First-principles data

compound  symmetry  case  method  remark  result
HfZrO4  P21  Cd on Hf's site, an ordered alloy  HSE06  -  nearest-neighbour distance dNN of Cd (neighbour: O), charge 0 2.12 Å; Δr(Cd) from the lattice site, q = 0 0.10 Å; nearest-neighbour distance dNN of Cd (neighbour: O), charge -2 2.14 Å; Δr(Cd) from the lattice site, q = -2 0.08 Å
ZnMgO2  Pmc21, orthorhombic  substitutional cadmium on the zinc site (Cd_{Zn}), ordered alloy  r2SCAN  this charge state isn't settled  nearest-neighbour distance dNN of Cd (neighbour: O), charge +1 2.12 Å; Δr(Cd) from the lattice site, q = +1 0.17 Å